| crystal | space group | case | method | remark | electronic DOS in a window of about ±0.4 eV centered on the Fermi energy [states/eV per atom] | spin polarisation of the electronic states near the Fermi level [%] | cell spin magnetic moment [Bohr magnetons] |
|---|---|---|---|---|---|---|---|
| Mn₂Ti₃ | P4/mmm, #123 | Re(Mn) defect (site 1 of 2), 1 in 16 | r²SCAN | doubtful: the cells may be in different spin or electronic states, so their differences needn't come from the stated change | 1.009 | -48.98 | 12.57 |